1. ScPtAgZn (110) [No. 216], 11.3 Å thin film: HSE06 hybrid DFT average DOS within approximately ±0.2 eV of the Fermi level 0.340 states/eV per atom